Computed values

α-quartz SiO2 [P3221], C on O's site next to interstitial F, charge -1, C1 symmetry, local vibrational mode: the only one, shared by the defect's F and C, in a phonon gap by r²SCAN → KE(defect C)/KE(mode) 0.57, KE(defect F)/KE(mode) 0.23, greater of the fractional contributions to the mode kinetic energy from the 2 Si neighbours 1.74 Å away from the C of the defect 0.05, lesser of the fractional contributions to the mode kinetic energy from the 2 Si neighbours 1.74 Å away from the C of the defect 0.04, angle of the mode eigenvector to the crystallographic c axis at the defect's carbon atom 66 deg
O vacancy in an a-HfO2 stack contacted on both sides by TaN(001) electrodes, 5.7 Å from the electrode's outer plane at interface 1, in the amorphous HfO2, at a site bonded to 4 Hf, 8.0×10¹³ per cm² by LAK (remark: one site in one model; not checked against measurements) → E^f at EF of the metal electrode, vs. O2 molecules 6.08 eV, energy cost of moving oxygen from this site to an interstitial site deep in the electrode (negative when favourable) 4.97 eV, scavenging energy for moving this site's O into an existing N vacancy in the electrode (negative = favourable) 4.69 eV, energy cost of taking O from this site to the nearer interface (negative = energy gain) 0.81 eV
bare (110)-oriented molybdenum surface, surface Mo atom (bonded to 10 Mo, and to F of the adsorbate; level with the adsorbate-free surface's top heavy atom; one of 7 alike) beside reacted ClF3 (split into Cl (on Mo) and 3 × F (on Mo)), coverage 0.89 per nm² by r2SCAN on r2SCAN+rVV10 geometries (remark: other products may be lower) → Bader effective charge of molybdenum in the ground state 0.21 e, Mo Bader charge (core-hole state, incl. hole charge) -0.22 e, full span of initial-state Mo 3d5/2 XPS shifts within the set of like atoms (highest − lowest) 0.13 eV
monoclinic HfO2 [P21/c], substitutional Hg impurity at the Hf site (HgHf), in its lowest form at each charge by r²SCAN (remark: not checked against measurements) → P_min (q = 0), lowest principal value of the elastic dipole tensor Pij (P > 0 for expansion) 6.2 eV, second-largest principal component of the elastic dipole tensor for charge state 0 (positive if the defect expands the lattice) 15.5 eV, largest principal value of the elastic dipole tensor in charge state 0 (positive for lattice expansion) 18.3 eV